Calculated properties

Task: estimate the r²SCAN result for Ga13Au2 (P-1).
Answer: mean atoms-in-molecules (AIM) basin volume for Au 23.0 Å³ and mean atoms-in-molecules (AIM) basin volume for Ga 17.7 Å³

Task: estimate the r²SCAN result for CaSn(SO4)2 (P-3m1).
Answer: mean atoms-in-molecules (AIM) basin volume for Ca 12.4 Å³, mean atoms-in-molecules (AIM) basin volume for Sn 22.9 Å³, mean atoms-in-molecules (AIM) basin volume for S 3.4 Å³ and mean atoms-in-molecules (AIM) basin volume for O 15.7 Å³

Q: What does r²SCAN give for VCeO4F (C2/m)?
A: The mean atoms-in-molecules (AIM) basin volume for Ce is 14.9 Å³, the mean atoms-in-molecules (AIM) basin volume for V is 7.7 Å³, the mean atoms-in-molecules (AIM) basin volume for O is 16.2 Å³ and the mean atoms-in-molecules (AIM) basin volume for F is 15.6 Å³.

Task: estimate the r²SCAN result for Ba6Au2P (Pnnm).
Answer: mean atoms-in-molecules (AIM) basin volume for Ba 46.7 Å³, mean atoms-in-molecules (AIM) basin volume for Au 57.8 Å³ and mean atoms-in-molecules (AIM) basin volume for P 45.2 Å³

Task: estimate the r²SCAN result for Al3PtHf2 (R-3m).
Answer: mean atoms-in-molecules (AIM) basin volume for Hf 16.1 Å³, mean atoms-in-molecules (AIM) basin volume for Pt 30.6 Å³ and mean atoms-in-molecules (AIM) basin volume for Al 12.7 Å³

Q: What does r²SCAN give for Pd2Mg2Y (I4/mmm)?
A: The mean atoms-in-molecules (AIM) basin volume for Y is 17.0 Å³, the mean atoms-in-molecules (AIM) basin volume for Mg is 6.9 Å³ and the mean atoms-in-molecules (AIM) basin volume for Pd is 34.9 Å³.

Task: estimate the r²SCAN result for Cs2(PF6)F2 (C2/m).
Answer: mean atoms-in-molecules (AIM) basin volume for Cs 36.7 Å³, mean atoms-in-molecules (AIM) basin volume for P 2.1 Å³ and mean atoms-in-molecules (AIM) basin volume for F 16.1 Å³

Task: estimate the r2SCAN+rVV10 result for WNb2Se2S4 (Cm).
Answer: mean atoms-in-molecules (AIM) basin volume for Nb 12.5 Å³, mean atoms-in-molecules (AIM) basin volume for W 14.3 Å³, mean atoms-in-molecules (AIM) basin volume for Se 23.7 Å³ and mean atoms-in-molecules (AIM) basin volume for S 23.3 Å³

Task: estimate the r2SCAN+U result for CuSO4 (P-1).
Answer: mean atoms-in-molecules (AIM) basin volume for Cu 12.0 Å³, mean atoms-in-molecules (AIM) basin volume for S 3.4 Å³ and mean atoms-in-molecules (AIM) basin volume for O 14.6 Å³

Q: What does r²SCAN give for PtFeSb4 (P2/m)?
A: The mean atoms-in-molecules (AIM) basin volume for Fe is 13.5 Å³, the mean atoms-in-molecules (AIM) basin volume for Pt is 22.5 Å³ and the mean atoms-in-molecules (AIM) basin volume for Sb is 24.5 Å³.

Q: What does r2SCAN+rVV10 give for C2H12Cl4N6Zn (P-1)?
A: The mean atoms-in-molecules (AIM) basin volume for Zn is 12.1 Å³, the mean atoms-in-molecules (AIM) basin volume for C is 4.3 Å³, the mean atoms-in-molecules (AIM) basin volume for N is 16.8 Å³, the mean atoms-in-molecules (AIM) basin volume for H is 3.2 Å³ and the mean atoms-in-molecules (AIM) basin volume for Cl is 32.7 Å³.

Task: estimate the r²SCAN result for PtIr2Ni (P4mm).
Answer: mean atoms-in-molecules (AIM) basin volume for Ni 9.8 Å³, mean atoms-in-molecules (AIM) basin volume for Ir 14.5 Å³ and mean atoms-in-molecules (AIM) basin volume for Pt 15.7 Å³